Calculated properties

With DFT (r2SCAN), we obtain for a substrate-free layer, 3.03 nm thick, parallel to the (0001) plane of TaN [P-6m2] (21 atomic planes thick, tantalum outermost on each side) (remark: magnetic here, unlike the bulk, perhaps spuriously; functionals differ widely on its moments; another spin state competes) a Fermi-level DOS per atom of 0.130 states/(eV atom).
With HSE06 on r2SCAN geometries, we obtain for substitutional S on the P site at the In-core undissociated 60° dislocation in InP [F-43m] (Burgers vector 1/2⟨110⟩, line along ⟨110⟩, glide plane (111), core structure: glide set, with a 5/7 ring and a single period, one defect per 16.7 Å of line) (remark: the same calculation in r2SCAN missed its lab check in Si; includes the potential of a charged line, which depends on the cell) a dislocation binding energy of the defect with charge +1, positive if attractive of 0.18 eV.
Calculations on a Ga atom (bonded to 4 O; to 5 O without the defect; 3.23 Å from the defect) at an O vacancy with one H 2.2 Å away (charge -1; as H on metal; the missing O was bonded to 1 Ga and 2 Zn; the metals nearest to the vacant site are Zn at 1.6 Å, Ga at 1.7 Å, Zn at 1.7 Å, Zn at 2.7 Å and Zn at 3.3 Å) in a-InGaZnO$_4$ with DFT (r2SCAN) (remark: such values missed their lab check; a learned potential made the glass; it may ionize in a larger cell; metals trap two of the electrons, and in HSE06 such forms are almost never as stable as charge +1) yield a ⁷¹Ga quadrupole coupling constant (C_Q) of -12.5 MHz and an EFG asymmetry parameter η of 0.71.
Calculations on Co [P63/mmc] (under a constant hydrostatic pressure of 4 GPa, in shear on (0001) along [1-100], other stresses relaxed, stress and strain counted from the hydrostatic state) with DFT (PBEsol) yield a cell magnetic moment M$_{tot}$ (2 atoms, 10.5% shear strain) of 3.15 μ_B and a cell magnetic moment M$_{tot}$ (2 atoms, 14% shear strain) of 3.2 μ_B.
Calculations on the aqueous oxidation of the Si-H bond of Si-H on the dimer of a nine-atom cage cut from Si(100) and capped with H (a cluster model of silicon) by H2O2 with HCl (3 further explicit waters, etchant at 1 mol/L, its parts already together, one-step oxidation) with ωB97M-V/SMD//B3LYP-D4 (remark: this method missed its lab check; the change with temperature is unreliable; probably too high, as this functional overestimates saddles with a long O-O bond) yield a ΔG‡(80 °C, largest rise from reactants or any earlier minimum) of 144.1 kJ mol⁻¹ and a log10 of the pseudo-first-order Eyring rate constant per bond in s⁻¹ at 80 °C and 1 mol/L preassociated etchant of -8.5.
Calculations on the gas-phase dissociation MgCp(NHMe) → Mg(NHMe) + Cp with CCSD(T)//ωB97X-D3(BJ) (remark: not checked against measurements) yield a BDE(0 K) of 3.65 eV.
With r2SCAN-D4/SMD//B3LYP-D4, we obtain for the cleavage of the Ti–O bond by aqueous OH⁻ in the Ti(OH)$_3$-OTi(OH)$_3$ cluster model of TiO$_2$ (hydrolysis, 1 extra explicit water, 1 M etchant) (remark: this method missed its lab check; includes the metal's uptake of water; the metal may hold too few waters; with so few waters the separated reactants lie too high, so the etchant seems too reactive; forms with a further bridge, which can be much lower, were left out) a ΔG of the reactant complex vs. separated reactants (25 °C) of -67.3 kJ mol⁻¹, a ΔG‡ (Ti–O cleavage, 25 °C, vs. separated reactants) of -38.7 kJ mol⁻¹ and a ΔG(separated reactants → product complex) at 25 °C of -45.2 kJ mol⁻¹.
Calculations on the splitting of N$_2$H$_4$* into 2 NH$_2$* on the rhodium (211) facet bearing an acetylacetonate (acac) adlayer of 1.7 ligands per nm² (1.78 nm² cell, acac: acetylacetonate) with harmonic transition-state theory on r2SCAN+rVV10//rev-vdW-DF2 (remark: the same calculation in rev-vdW-DF2 missed its lab check on clean surfaces' barriers; any barrier to entering the layer is left out; the slab's lower magnetic state isn't used) yield a log10 of the reactive sticking coefficient at 300 °C, neglecting site blocking by the layer of 0.0.
Calculations on a complex of Ti replacing Si and a native C interstitial in 4H-SiC [P6$_3$mc] (4H polytype, charge +1, spin 1/2, on the quasi-cubic site of Si, about Cs symmetry, nucleus: C with 1 C at 1.29 Å, 1 Si at 1.78 Å and 1 Ti at 2.07 Å, part of the defect, 1.29 Å from the atom with the most spin) with r2SCAN on HSE06 geometries (remark: this charge is never the stable one; in a test radical the isotropic part was over 25% off the all-electron value) yield an A$_{iso}$(¹³C) of -2.04 MHz and a ¹³C anisotropic hyperfine parameter b (A∥ = a + 2b) of 16.0 MHz.
With DFT (r2SCAN), we obtain for an O atom (bonded to 2 Ga and 2 Zn; to 2 Ga and 1 Zn without the defect; 3.54 Å from the defect) at an O vacancy holding two H (charge +2; as one H on metal and a hydroxyl; the missing O was bonded to 2 Ga and 1 Zn; nearest metals Ga at 1.9 Å, Ga at 1.9 Å, Ga at 3.5 Å, Zn at 3.8 Å and Ga at 3.8 Å) in amorphous Ga-Zn oxide (Ga:Zn = 1:1) (remark: not checked against measurements; a learned potential made the glass; includes a lasting rearrangement of the glass; without the cell's charged background, about 0.2 eV higher per unit of positive charge; with the core hole its sign may differ) an O 1s binding energy shift in the initial-state approximation, relative to the O mean in the pristine film of 0.34 eV and an initial-state O 1s core-level binding energy shift relative to the same atom in the defect-free structure of 0.53 eV.
Calculations on the band of the antisymmetric deformation of CH3 bonded to Si (the lower in wavenumber of 2 such; 5 modes per cell) at the reacting site after the step SiMe3Cl → SiMe3* + Cl* on Al$_2$O$_3$(0001) (α phase, bare surface) (A$_{cell}$ = 1.4 nm²) with DFT (PBEsol) (remark: such values missed their lab check in r2SCAN+rVV10; other bonds also changed, which the equation doesn't show; the product may have lower forms) yield an intensity-weighted mean harmonic frequency of 1369 cm⁻¹.
With r2SCAN+rVV10, we obtain for BaTiO$_3$ (perovskite, 8 f.u.) with 1 Mg-for-Ti and 2 Nb-for-Ti substitutions (lowest-energy arrangement identified, zero stress, space group Cm (No. 8)) (remark: not checked against measurements) an O-projected weight of the valence band edge of 0.98, a Ti character of the CBM of 0.67, a Nb character of the CBM of 0.22 and an O character of the CBM of 0.10.
With binary-encounter-Bethe (BEB) theory on G0W0 levels//ωB97X-D3(BJ), we obtain for gaseous IrI(CO)2 (name: dicarbonyliodoiridium) (remark: not checked against measurements) a peak total electron-impact ionisation cross-section of 17.2 Å² and a peak position of the electron-impact ionization cross section of 73 eV.
With RPBE on rescaled rev-vdW-DF2 geometries, we obtain for a layer of atomic H on the Mo(111) surface (9.7 H atoms/nm²) (remark: the same calculation in rev-vdW-DF2 missed its lab check on pure metals) a mean adsorption energy per H atom relative to gaseous ½ H$_2$, negative if exothermic of -0.44 eV.
With DFT (r2SCAN), we obtain for Hf grain-boundary diffusion in the (11-21)[1-100] symmetric tilt GB of HCP Ru (remark: this method missed its lab check) a Q ∥ [1-100] (incl. any defect formation) of 3.25 eV, a Q ∥ [11-2-6] (incl. any defect formation) of 3.25 eV, a minimum activation energy over directions, referenced to bulk diffusion of -1.61 eV and an activation energy of the triple product sδD_gb minus that of bulk diffusion (easiest direction) of -2.11 eV.
Calculations on the first intermediate in the aqueous oxidation of the Al-P bond of AlCl2(H2O)-PH2 (a cluster model of AlP) by H2O2 (3 further explicit waters, etchant at 1 mol/L, multistep oxidation; at this point: with the bond whole and no new group other than water on the metal) with ωB97M-V/SMD//B3LYP-D4 yield an Al-P Wiberg bond order (bond to the leaving group) of 0.43, an IAO-derived charge of the aluminum center of 1.11 e and an IAO-derived partial atomic charge on the P being displaced of 0.22 e.